Formula	Case	Method	Distance from the Mo atom to its nearest neighbour, F (charge +1) [Å]	Displacement of the Mo atom from the lattice site (charge +1) [Å]	Distance from the Mo atom to its nearest neighbour, F (charge 0) [Å]	Displacement of the Mo atom from the lattice site (charge 0) [Å]	Distance from the Mo atom to its nearest neighbour, F (charge -2) [Å]	Displacement of the Mo atom from the lattice site (charge -2) [Å]
sellaite (MgF2)	molybdenum-for-magnesium substitution	DD-RSH-CAM	2.03	0.01	2.09	0.00	2.07	0.80